crystal	space group	case	functional	remark	surface energy [J/m²]	experimental value
FeB-type HfSi (001) surface	Pnma	7.8 Å film	PBEsol	doubtful: it includes the strain energy of another functional's geometry	2.6	-
AlN (10-10) surface	-	16.2 Å film	PBE+D3	doubtful: it includes the strain energy of another functional's geometry	2.7	-
Al6Ag (100) surface	C2/m	4.3 Å film	EAM (force field)	-	1.1	-
ilmenite-type MgGeO3	R-3	(11-20) surface, 4.9 Å film	LDA	-	1.6	-
MgO (110) surface	-	9.0 Å film	SevenNet-l3i5 (machine-learned potential)	-	2.1	MgO (Fm-3m): surface energy = 1.2 J/m² (298 K)
PtRh (110) surface	P4/mmm	3.8 Å film	revPBE	doubtful: it includes the strain energy of another functional's geometry	1.9	-
α-quartz BeF2 (0001) surface	-	7.0 Å film	SevenNet-0 (machine-learned potential)	-	0.8	-
NbTiGe2 (010) surface	Cmmm	9.4 Å film	r²SCAN	doubtful: it includes the strain energy of another functional's geometry	1.0	-
Pb3SSe2 (010) surface	Immm	6.0 Å film	r²SCAN+rVV10	doubtful: it includes the strain energy of another functional's geometry	0.3	-
monoclinic GaInO3 (100) surface	C2/m	19.4 Å film	revPBE+D3(BJ)	doubtful: it includes the strain energy of another functional's geometry	0.8	-
Ni2PtCo2 (11-20) surface	R3m	6.4 Å film	PBEsol	-	2.4	-
SnGeO4	Cmmm	(010) surface, 6.6 Å film	SevenNet-l3i5 (machine-learned potential)	-	0.8	-
α-HAlO2 (010) surface	-	7.1 Å film	TPSS	doubtful: it includes the strain energy of another functional's geometry	1.7	HAlO2 (boehmite, Cmcm): mean surface energy = 0.5 J/m²
α-quartz GeO2 (0001) surface	-	17.1 Å film	r²SCAN+SOC	doubtful: it includes the strain energy of another functional's geometry	0.8	-
LiC (100) surface	Immm	7.3 Å film	optB88-vdW	doubtful: it includes the strain energy of another functional's geometry	0.7	-
Ag2CdSn	P21/m	(010) surface, 7.2 Å film	PET-MAD-S 1.6 (machine-learned potential)	-	0.6	-
InSb (110) surface	-	11.7 Å film	PET-OMAD-S (machine-learned potential)	-	0.4	-
CGeSi4	Imm2	(010) surface, 5.4 Å film	PET-MAD-S 1.6 (machine-learned potential)	-	1.3	-
NbC (0001) surface	P63/mmc	8.9 Å film	MACE-MPA-0 (machine-learned potential)	-	2.0	NbC (Fm-3m): mean surface energy = 2.35 J/m²
ordered Hf0.25Zr0.75 (11-20) surface	P-6m2	4.8 Å film	RPBE	doubtful: it includes the strain energy of another functional's geometry	1.5	-
Na3As-type Rb3As	P63/mmc	(0001) surface, 5.4 Å film	WC	doubtful: it includes the strain energy of another functional's geometry	0.3	-
CaCN2 (11-20) surface	R-3m	7.4 Å film	PBE	-	0.6	-
ScAl3O6	P-3m1	(10-10) surface, 5.4 Å film	SevenNet-l3i5 (machine-learned potential)	-	1.0	-
Ru2YSi2 (100) surface	I4/mmm	8.3 Å film	PBEsol	-	2.5	-
CsCl-type CoSi (110) surface	Pm-3m	9.7 Å film	PBEsol	-	1.1	-
ordered Sc0.75In0.25N (11-20) surface	R-3m	6.5 Å film	PET-OMAD-S (machine-learned potential)	-	2.3	-
Si2CGe (100) surface	Pmn21	10.1 Å film	SevenNet-0 (machine-learned potential)	-	0.8	-
LaO (110) surface	Fm-3m	5.4 Å film	PBEsol	-	1.5	-
ordered Ta0.25Nb0.75 (110) surface	Fm-3m	9.3 Å film	WC	doubtful: it includes the strain energy of another functional's geometry	2.3	-
CdSb-type ZnAs (001) surface	-	11.5 Å film	rev-vdW-DF2	doubtful: it includes the strain energy of another functional's geometry	0.6	-
B2NP (11-20) surface	R3m	5.8 Å film	PBE	doubtful: it includes the strain energy of another functional's geometry	0.0	-
R-Nb2O5 (100) surface	-	19.4 Å film	revPBE	-	0.6	-